With DFT (r2SCAN), we obtain for RbMgCrBr6 [P312, trigonal] an enthalpy of formation of -1.62 eV per atom.

Calculations on Ga-site Mg (Mg_Ga) (site 3 of 7) in Ga7P4As2Sb [R3m, rhombohedral] (1 out of 21) with hybrid DFT (HSE06) yield a substitution energy E_sub of 0.16 eV.

Calculations on a neutral vacant Al site (Va_Al) (site 3 of 3) in InAl3P3As [Pmm2, orthorhombic] (supercell size: 32 atoms) with r2SCAN+D4 (remark: doubtful: the moment doesn't fit the electron count, so bands are partly filled on this k-mesh) yield a total spin moment per cell of 1.667 Bohr magnetons and a highest spin moment of any atom of 0.378 Bohr magnetons.

With r2SCAN+rVV10, we obtain for a neutral Ta antisite on the Nb site (Ta_Nb) in TaNbRu4Co2 [P4/mmm, tetragonal] (32-atom supercell, referenced to the pure elements) (remark: doubtful: it includes the strain energy of another functional's geometry) an E_form of -0.23 eV.

Calculations on Ti11SbAl4C8 [Pm] (close pair) with DFT (r2SCAN) yield a minimum Sb–Sb separation of 3.095 Å.

Calculations on the (100) surface of LuZnSn2 [P4/nmm] (4.3 Å film) with DFT-LDA yield a vacuum work function of 4.29 eV.

With DFT-LDA, we obtain for a neutral Ti vacancy in TiTaCr4 [F-43m] (24-atom cell) a density of states within about 0.4 eV of the Fermi energy of 0.850 states/eV per atom.

With hybrid DFT (HSE06), we obtain for a neutral Ni vacancy in TaNi [P4/mmm] (32-atom cell) a density of states within about 0.4 eV of the Fermi energy of 0.733 states/eV per atom.

With DFT (r2SCAN), we obtain for Ti3Pd5 [P4/mmm, tetragonal] a density of states within about 0.4 eV of the Fermi energy of 0.699 states/eV per atom.

Calculations on BeZnGe2As4 [I-42m, tetragonal] with DFT (PBEsol) yield an arithmetic mean of the Voigt and Reuss shear moduli of 45.16 GPa, a Hill Young's modulus EH of 112.1 GPa, a stiffness matrix element C11 of 116.5 GPa, a stiffness matrix element C12 of 49.00 GPa, a stiffness matrix element C13 of 51.41 GPa and a stiffness matrix element C33 of 112.4 GPa.

Calculations on Se-site Te (Te_Se) in Hf2SnS4Se2 [P-3m1, trigonal] (1 out of 8) with HSE06+D3(BJ) yield a substitution energy E_sub of 0.78 eV.

Calculations on the (10-11) facet of Co2CuSn4 [R-3m, rhombohedral] (7.0 Å thick) with DFT (r2SCAN) yield a surface energy γ of 0.98 J/m².

With vdW-DF-C09, we obtain for Ir2CoPt [P4mm, tetragonal] a density of states within about 0.2 eV of the Fermi energy of 1.139 states/eV per atom, a mean carrier speed at the Fermi energy of 3.801 10⁵ m/s, a spin polarization near the Fermi level of -15.77 % and a highest spin moment of any atom of 1.352 Bohr magnetons.

Calculations on Zn substituting for Al in Sr3ZrAl2O9 [P-3m1] (1 in 4) with r2SCAN+SOC yield a density of states within about 0.4 eV of the Fermi energy of 0.634 states/eV per atom.

With DFT (PBEsol), we obtain for BaMo6Te6 [P-6] a calculated E_gap (HOMO-LUMO) of 0.000 eV.

Calculations on Nb-site Mg (Mg_Nb) in Nb3Rh [Pm-3n, cubic] (1 out of 24) with BEEF-vdW yield a density of states within about 0.4 eV of the Fermi energy of 0.884 states/eV per atom.

Calculations on La4InSnGe4 [P4/m, tetragonal] with BEEF-vdW yield an enthalpy of formation of -0.77 eV per atom.

Calculations on Ru-site Mn (Mn_Ru) (site 2 of 2) in 6H-barium ruthenium trioxide (1 out of 6) with DFT (PBEsol) (remark: doubtful: the cells may be in different spin or electronic states, so their differences needn't come from the stated change) yield a substitution energy E_sub of -2.35 eV.

With hybrid DFT (HSE06), we obtain for a (110)-oriented slab of ZrPtZnIn (~9 Å thick, outermost In replaced by Cd) (remark: doubtful: this k-mesh is coarse for a metal) a vacuum work function of 4.37 eV.

Calculations on the (10-11) facet of FePt4 [R-3m, rhombohedral] (7.1 Å thick) with DFT (r2SCAN) yield an average nearest-neighbor distance of 2.597 Å, a distance between the top and bottom atomic planes of the slab of 6.656 Å and a separation of the closest pair of atoms of 2.532 Å.

Calculations on the (100) facet of Au5BiS4 [P-1, triclinic] (4.0 Å thick) with r2SCAN+SOC yield a vacuum work function of 5.47 eV.

With HSEsol, we obtain for the (100) facet of Hf5TiN5 [C2/m, monoclinic] (14.1 Å thick) a vacuum work function of 3.29 eV.

Calculations on the (11-20) surface of CrB2 [R-3m] (4.3 Å film) with DFT (r2SCAN) (remark: doubtful: the cells may be in different spin or electronic states, so their differences needn't come from the stated change) yield a vacuum work function of 5.18 eV. When CrB2 (P6/mmm) is measured, the work function is 3.36 eV.

Calculations on HNiOCl [P63mc, hexagonal] with SOGGA yield a magnetic moment per atom of 0.50 μB per atom.

Calculations on Sc2RhGa8 [Cmmm] with rev-vdW-DF2 yield a density of states within about 0.4 eV of the Fermi energy of 0.340 states/eV per atom.

With SevenNet-l3i5 (machine-learned potential), we obtain for Al-site Sn (Sn_Al) in AgCdAlTe3 [Cm, monoclinic] (1 out of 6) a substitution energy E_sub of 0.88 eV.

Calculations on a neutral Pd antisite on the Fe site (Pd_Fe) in Fe4PtPd3 [Cmmm, orthorhombic] (supercell size: 32 atoms) with r2SCAN+rVV10 yield a density of states within about 0.4 eV of the Fermi energy of 0.629 states/eV per atom, a spin polarization near the Fermi level of -59.52 %, a total spin moment per cell of 53.77 Bohr magnetons and a highest spin moment of any atom of 3.354 Bohr magnetons.

Calculations on In5Ga3Te8 [I4/mmm] with DFT (r2SCAN) yield a unit-cell edge length a of 8.662 Å and a length of lattice vector c of 12.15 Å.

Calculations on the (100) facet of SnTaO3 [C2, monoclinic] (5.2 Å thick) with DFT (PBEsol) yield an electron affinity of 4.46 eV.

Calculations on Ba2Mg4Te5S [C2, monoclinic] with DFT (PBEsol) yield an enthalpy of formation of -1.18 eV per atom.

With DFT (r2SCAN), we obtain for Hg substituting for Ga in Fe3Ga2 [R-3m] (1 in 14) a density of states within about 0.4 eV of the Fermi energy of 0.497 states/eV per atom, a spin polarization near the Fermi level of -41.42 %, a total spin moment per cell of 52.86 Bohr magnetons and a highest spin moment of any atom of 2.765 Bohr magnetons.

Calculations on Si-site Pb (Pb_Si) in iron disilicide [P4/mmm, tetragonal] (1 out of 16) with hybrid DFT (HSE06) yield a substitution energy E_sub of 3.31 eV.